First-principles data

When Ag2PbHgTe2Se2 (C2) is calculated with HSE06+D3, the formation energy from the elements is -0.11 eV per atom.
We ran PBE0 on Mg7ReO6(O2)5 (P1, no. 1) and found that its formation energy from the elements is -1.58 eV per atom.
We ran r2SCAN+rVV10 on CsAlSe2 (C2/c, no. 15) and found that its formation energy from the elements is -1.39 eV per atom.
We ran r2SCAN+rVV10 on LiSbTe2 (R-3m, no. 166) and found that its formation energy from the elements is -0.50 eV per atom.
We ran r2SCAN on Tm2OS2 (P21/c) and found that its formation energy from the elements is -2.99 eV per atom.
We ran r2SCAN on SnWO4 (Pnna) and found that its formation energy from the elements is -2.02 eV per atom. Experiment gives SnWO4 (phase not stated) a formation enthalpy of -1163 kJ/mol (298 K).
We ran PBEsol on Zr2O (P312, no. 149) and found that its formation energy from the elements is -1.90 eV per atom.
When Sn2Te2Se (R-3m, no. 166) is calculated with r2SCAN+rVV10, the formation energy from the elements is -0.30 eV per atom.
We ran HSE06 on BiIn17Mo3O36 (P1) and found that its formation energy from the elements is -1.62 eV per atom.
We ran B3LYP on Cu8Sn3AsS12 (P1, no. 1) and found that its formation energy from the elements is -0.37 eV per atom.
We ran r2SCAN on Sc15CoGe32 (Cm, no. 8) and found that its formation energy from the elements is -0.50 eV per atom.
When Ca2GeO4 (Imma) is calculated with r2SCAN+rVV10, the formation energy from the elements is -2.77 eV per atom.
When Th2S3-type Ti2O3 (Pnma, no. 62) is calculated with r2SCAN, the formation energy from the elements is -3.16 eV per atom. Experimentally, Ti2O3 (R-3c) has a formation enthalpy of -1521.9 kJ/mol.
When CaSb2Te4 (R3m, no. 160) is calculated with r2SCAN, the formation energy from the elements is -0.51 eV per atom.
We ran r2SCAN+rVV10 on Lu2SeS2 (Immm, no. 71) and found that its formation energy from the elements is -2.25 eV per atom.
We ran r2SCAN on TiV2N (I4/mmm, no. 139) and found that its formation energy from the elements is -1.02 eV per atom.